SCAN run on rock salt tin monoarsenide, at a pressure of 4 GPa finished: density of states within about 0.2 eV of the Fermi level = 0.281 states/eV per atom, mean Fermi velocity = 16.45 10⁵ m/s
SG4 run on CaAg2Zn2 in I4/mmm finished: density of states within about 0.2 eV of the Fermi level = 0.442 states/eV per atom, shear modulus (Hill average) = 19.01 GPa, Young's modulus (Hill average) = 52.07 GPa, elastic constant C11 = 72.04 GPa, elastic constant C12 = 57.19 GPa, elastic constant C13 = 64.68 GPa
LDA run on PdCoO₂ delafossite finished: density of states within about 0.2 eV of the Fermi level = 0.155 states/eV per atom, mean Fermi velocity = 5.478 10⁵ m/s
r²SCAN run on Cd₄Pt₂InAl in P-6m2 finished: density of states within about 0.2 eV of the Fermi level = 0.206 states/eV per atom
WC run on Ti₄TaCo₃ in P4/mmm, +1.6% [110] uniaxial strain finished: density of states within about 0.2 eV of the Fermi level = 1.024 states/eV per atom, energy relative to the unstrained cell = 1.540 meV/atom, uniaxial stress, positive in tension = 2.457 GPa
LDA run on Co₂FePd₅ in I4/mmm finished: density of states within about 0.2 eV of the Fermi level = 1.058 states/eV per atom, spin polarisation near the Fermi level = -69.54 %, largest spin moment on one atom = 3.046 μB
WC run on Mg2Ga in P4/nmm finished: density of states within about 0.2 eV of the Fermi level = 0.348 states/eV per atom
LDA run on Au₃AgZn₄ in R-3m, at a pressure of 20 GPa finished: density of states within about 0.2 eV of the Fermi level = 0.224 states/eV per atom